{"compound": "β-gallia", "system": "(Fe_Ga–H_i) defect complex, charge state 0, S = 2, Ga site with 6 O neighbors at 2.00 Å on average, approximate C1 symmetry", "method": "r2SCAN on HSE06 geometries", "integrated spin density summed over all Fe sites [electrons]": 3.66, "integrated spin density summed over all Ga sites [electrons]": 0.02, "integrated spin density summed over all H sites [electrons]": 0.00, "integrated spin density summed over all O sites [electrons]": 0.32}